SnSiGe2 [P3m1], +3% uniaxial strain along [1-100] by DFT (PBE) -> strain averaged over the two transverse directions -0.633 %